Computed values

- AgPdAl$_3$ (P3m1): optB88-vdW (remark: doubtful: it includes the strain energy of another functional's geometry) enthalpy of mixing ΔH$_{mix}$ from the P-3m1 end members Ag$_2$Al$_3$ and Pd$_2$Al$_3$ -31.67 meV atom⁻¹
- AgPd$_5$Al$_9$ (R3): optB88-vdW (remark: doubtful: it includes the strain energy of another functional's geometry) enthalpy of mixing ΔH$_{mix}$ from the P-3m1 end members Ag$_2$Al$_3$ and Pd$_2$Al$_3$ -16.28 meV atom⁻¹
- Ag$_5$PdAl$_9$ (R3): HSE03+SOC (remark: doubtful: it includes the strain energy of another functional's geometry) enthalpy of mixing ΔH$_{mix}$ from the P-3m1 end members Ag$_2$Al$_3$ and Pd$_2$Al$_3$ -13.42 meV atom⁻¹